MoSi$_{4}$C$_{5}$ [#160] / PET-MAD-S 1.6 (machine-learned potential) / shear modulus (Hill average): 133.6 GPa / Young's modulus (Hill average): 329.8 GPa / elastic constant C11: 413.1 GPa / elastic constant C12: 116.1 GPa / elastic constant C13: 85.09 GPa / elastic constant C33: 465.1 GPa
BiSbSeTe$_{2}$ [#12] / PET-MAD-S 1.6+D3(BJ) (machine-learned potential) / shear modulus (Hill average): 19.89 GPa / Young's modulus (Hill average): 50.10 GPa / Poisson's ratio (Hill average): 0.260
Cd$_{12}$S$_{9}$Te$_{2}$Se [#157] / Stillinger-Weber (force field) / shear modulus (Hill average): 35.08 GPa / Young's modulus (Hill average): 87.41 GPa / highest zone-centre vibration of the computed cell: 370.3 cm⁻¹ / energy of mixing from Cd4S3Se and Cd4S3Te in the P3m1 structure: 0.313 meV/atom / Poisson's ratio (Hill average): 0.246 / longitudinal speed of sound in a polycrystal: 4.492 km/s
CdMg$_{3}$Zn$_{2}$O$_{6}$ [#1] / MACE-MPA-0 (machine-learned potential) / shear modulus (Hill average): 35.41 GPa / Young's modulus (Hill average): 95.75 GPa / highest zone-centre vibration of the computed cell: 534.6 cm⁻¹ / energy of mixing from CdZn5O6 and CdMg5O6 in the R3 structure: -3.644 meV/atom
GaAlSb$_{2}$ [#8] / MACE-MPA-0 (machine-learned potential) / shear modulus (Hill average): 16.09 GPa / Young's modulus (Hill average): 42.96 GPa
Co$_{2}$NiRuSi$_{8}$ [#123] / GFN1-xTB (tight binding) (remark: doubtful: it relaxed to a cell whose proportions differ from the given one's by over 8%) / shear modulus (Hill average): 27.27 GPa / Young's modulus (Hill average): 76.51 GPa / highest zone-centre vibration of the computed cell: 409.1 cm⁻¹ / energy of mixing from Ni3RuSi8 and Co3RuSi8 in the Pm-3m structure: -14.43 meV/atom / Poisson's ratio (Hill average): 0.403 / longitudinal speed of sound in a polycrystal: 5.961 km/s
Mg$_{2}$CdZn$_{3}$O$_{6}$ [#8] / SevenNet-l3i5 (machine-learned potential) / shear modulus (Hill average): 35.69 GPa / Young's modulus (Hill average): 97.09 GPa / Poisson's ratio (Hill average): 0.360
ZrSe$_{2}$ [#164] / PBE+D3(BJ) (remark: doubtful) / shear modulus (Hill average): 25.79 GPa / Young's modulus (Hill average): 60.15 GPa / elastic constant C11: 108.9 GPa / elastic constant C12: 21.29 GPa / elastic constant C13: 2.84 GPa / elastic constant C33: 38.67 GPa
Ba4Ru2TaNbO12 [I4/mmm] / MACE-MPA-0 (machine-learned potential) / shear modulus (Hill average): 71.18 GPa / Young's modulus (Hill average): 185.4 GPa / highest zone-centre vibration of the computed cell: 737.6 cm⁻¹ / energy of mixing from Ba2RuNbO6 and Ba2RuTaO6 in the P4/mmm structure: -0.030 meV/atom / Poisson's ratio (Hill average): 0.302 / longitudinal speed of sound in a polycrystal: 5.902 km/s
EuSnN2 [P3m1] / PET-OMat-S (machine-learned potential) / shear modulus (Hill average): 18.74 GPa / Young's modulus (Hill average): 52.29 GPa / elastic constant C11: 111.9 GPa / elastic constant C12: 68.89 GPa / elastic constant C13: 70.09 GPa / elastic constant C33: 106.5 GPa
Al$_{2}$S$_{3}$ [#167] / DFT (PBEsol) / shear modulus (Hill average): 56.23 GPa / Young's modulus (Hill average): 142.7 GPa / elastic constant C11: 183.4 GPa / elastic constant C12: 70.47 GPa / elastic constant C13: 58.05 GPa / elastic constant C33: 185.2 GPa
Ni2AsBi [P-6m2] / PET-OMat-S (machine-learned potential) / shear modulus (Hill average): 27.89 GPa / Young's modulus (Hill average): 76.95 GPa / elastic constant C11: 145.0 GPa / elastic constant C12: 81.95 GPa / elastic constant C13: 92.70 GPa / elastic constant C33: 133.7 GPa